At the BKS (force field) level, the (100) surface of stishovite (silica) (8.4 Å thick layer) shows a surface energy of 3.0 J/m². Experiment gives SiO2 (amorphous) a mean surface energy of 0.259 J/m² (296 K, surface enthalpy, dried precipitated silica gel, heat of solution calorimetry). According to MACE-MPA-0 (machine-learned potential), the (110) Au4Pt5 surface (I4/mmm) (12.0 Å thick layer) has a surface energy of 1.2 J/m². At the DFT-r2SCAN level, the (100) surface of NiAgCu5 (I4mm) (3.9 Å film) (remark: doubtful: it includes the strain energy of another functional's geometry) shows a surface energy of 1.7 J/m². According to DFT-r2SCAN, the (0001) surface of Co2Pt3Ni (P-3m1) (12.9 Å film) has a surface energy of 1.2 J/m². At the DFT-HSE06 level, the (100) BeS4Zn3 surface (I-42m) (7.8 Å thick layer) shows a surface energy of 1.4 J/m². At the MACE-MPA-0 (machine-learned potential) level, the (110) NbTi surface (Pm-3m) (4.6 Å thick layer) shows a surface energy of 1.7 J/m². At the DFT-HSE06 level, the (010) CoGe2Zr2 surface (C2/m) (3.9 Å thick layer) (remark: doubtful: it includes the strain energy of another functional's geometry) shows a surface energy of 2.1 J/m². According to SCAN+rVV10, the (0001) surface of AcAt3 (P63/m) (4.9 Å film) (remark: doubtful: it includes the strain energy of another functional's geometry) has a surface energy of 0.2 J/m². According to DFT-HSE06, the (110) Ag7Pt3 surface (Pmm2) (6.9 Å thick layer) (remark: doubtful: it includes the strain energy of another functional's geometry) has a surface energy of 1.0 J/m². At the SevenNet-0 (machine-learned potential) level, the (010) LaO6ScY2 surface (Cm) (5.6 Å thick layer) shows a surface energy of 1.0 J/m². At the DFT-HSE06 level, the (100) surface of Ni3Si (I4/mmm) (7.0 Å film) (remark: doubtful: it includes the strain energy of another functional's geometry) shows a surface energy of 2.1 J/m². According to DFT-r2SCAN, the (100) AgAl3 surface (Pmmn) (4.4 Å thick layer) has a surface energy of 1.0 J/m². At the optB88-vdW level, the (10-10) Cu2LiP2Y surface (P-3m1) (10.2 Å thick layer) (remark: doubtful: it includes the strain energy of another functional's geometry) shows a surface energy of 1.7 J/m². At the DFT-r2SCAN level, the (11-20) C2CrTaV surface (R3m) (8.9 Å thick layer) (remark: doubtful) shows a surface energy of 3.0 J/m². According to rev-vdW-DF2, the (11-20) BaRh2Zn surface (R3m) (8.7 Å thick layer) (remark: doubtful: it includes the strain energy of another functional's geometry) has a surface energy of 1.3 J/m². According to PET-OMat-S (machine-learned potential), the (100) Al4FeGe2Sc2 surface (I4/mmm) (4.0 Å thick layer) has a surface energy of 1.4 J/m².